Computed values

compound & symmetry & system & functional & remark & electronic DOS in a window of about ±0.4 eV centered on the Fermi energy [states/eV per atom] \\
\hline
rock-salt hafnium nitride & Fm$\bar{3}$m & Ta$_{\mathrm{Hf}}$, 1 in 16 & PBEsol & doubtful & 0.278 \\